Simulation summary

Cs3Na2CuAs2 (P63/mmc) by r2SCAN+rVV10 → calculated bandgap 0.66 eV
C20H17ClN2O4 (P1) by HSE06 hybrid DFT → calculated bandgap 4.12 eV
La2ZrRh4Sb3 (P-4m2) by r2SCAN meta-GGA → calculated bandgap 0.00 eV
Y2SiP (Cmcm) by r2SCAN meta-GGA → calculated bandgap 0.00 eV
K2NaInAs2 (Ibam) by HSE06 hybrid DFT → calculated bandgap 1.42 eV
Ti3Rh2Cu (P4/mmm) by r2SCAN meta-GGA → calculated bandgap 0.00 eV
MgIrNbO6 (P42nm) by HSE06 hybrid DFT → calculated bandgap 1.57 eV
Cs6AmS4 (P63mc) by HSE06 hybrid DFT → calculated bandgap 1.17 eV
CrNbTe4 (P2/m) by HSE06 hybrid DFT → calculated bandgap 0.00 eV
Rb7CuAu4O2 (Immm) by r2SCAN meta-GGA → calculated bandgap 0.40 eV
SrLaRh4 (F-43m) by r2SCAN meta-GGA → calculated bandgap 0.00 eV
MgMn4Ta4Nb4O24 (P1) by HSE06 hybrid DFT → calculated bandgap 1.56 eV